First-principles data

| formula | symmetry | system | method | remark | WF [eV] |
|---|---|---|---|---|---|
| Ga2RhSc3 (110) surface | No. 123 | 7.0 Å thick film | HSE06 | - | 3.91 |
| Rh5CuAl6 | Immm | (001) surface, 12.8 Å film | HSE06 | - | 4.79 |
| AlZn4 (0001) surface | No. 166 | 10.9 Å thick film | HSEsol | - | 4.36 |
| AlTi2C (11-20) surface | No. 160 | 7.6 Å thick film | r2SCAN+D3(BJ)-ATM | - | 3.05 |
| Ti3Ir | Immm | (010) surface, 4.4 Å film | HSE06 | - | 4.36 |
| ZnCu2Au (100) surface | No. 119 | 9.4 Å thick film | OFR2 | - | 4.50 |
| Bi2Ti6N | - | (0001)-oriented slab, thickness: approx. 14 Å, indexing: ordered cell | PBEsol | - | 4.00 |
| LaSc5Zn4 | P4/mmm | (101) surface, 13.1 Å film | r2SCAN | - | 3.57 |
| Fe2Co | I4/mmm | (110) surface, 4.0 Å film | HSE12s | doubtful: the cells may be in different spin or electronic states, so their differences needn't come from the stated change | 4.30 |
| IrFeLaSi2 (100) surface | No. 119 | 10.2 Å thick film | HSE06 | doubtful | 3.76 |
| In2ZnLaMg (100) surface | No. 119 | 4.5 Å thick film | r2SCAN+rVV10 | - | 3.64 |
| Sn2RhLa (001) surface | No. 63 | 6.9 Å thick film | r2SCAN | - | 4.02 |
| Na6CdGe2 | C2/m | (010) surface, 7.8 Å film | PBEsol | - | 3.09 |
| ZnSrSb2 (100) surface | No. 139 | 6.5 Å thick film | PBEsol | doubtful: the k-mesh, or the interpolation on it, may be too coarse | 3.88 |
| In4Zr5Hf (110) surface | No. 123 | 4.4 Å thick film | PBEsol | - | 3.95 |
| InAgPtSc | - | (110)-oriented slab, thickness ≈ 12 Å, Li substituted for the outermost Ag | PBEsol | - | 3.18 |
| Ir5Ta (010) surface | No. 65 | 5.8 Å thick film | vdW-DF-cx | - | 5.25 |
| Rh3Cu | R-3m | (11-20) surface, 4.0 Å film | PBEsol | - | 4.48 |
| Li2NbF6 | P-31m | (10-10) surface, 17.1 Å film | vdW-DF3-opt2 | doubtful: a missing or small moment may come from starting with too little spin, or none | 3.09 |
| RuTa8 (110) surface | No. 139 | 13.8 Å thick film | PBEsol | - | 4.89 |
| Ti4C3Bi (11-20) surface | No. 166 | 7.9 Å thick film | mBEEF | - | 3.77 |
| TiNb2Ga2 | P4/mbm | (100) surface, 13.6 Å film | HSE06 | - | 3.85 |
| Mo3TaSe8 | No. 6 | 2D sheet, 1 ML | LDA | - | 5.40 |
| Ni4Pd3 (11-20) surface | No. 160 | 3.9 Å thick film | PBEsol | - | 4.74 |
| MoW2Ta (010) surface | No. 44 | 4.5 Å thick film | vdW-DF3-opt1 | - | 4.69 |
| AlPt2Mg (110) surface | No. 123 | 10.2 Å thick film | optB88-vdW | - | 4.35 |
| YbAuSb | P63mc | (10-10) surface, 16.1 Å film | SCAN+rVV10 | - | 4.28 |
| In2Sc6O (111) surface | No. 225 | 15.4 Å thick film | r2SCAN+D3(BJ) | - | 3.89 |
| TiV2C2 | - | (11-20) film, about 7 Å thick (on the ordered crystal's own axes) | LDA | - | 3.90 |
| Sn4Rh (100) surface | No. 125 | 12.6 Å thick film | HSE06 | - | 4.24 |
| In3La5 (100) surface | No. 140 | 12.7 Å thick film | HISS | - | 3.34 |
| ZnAg2La (11-20) surface | No. 166 | 4.6 Å thick film | r2SCAN+SOC | - | 3.63 |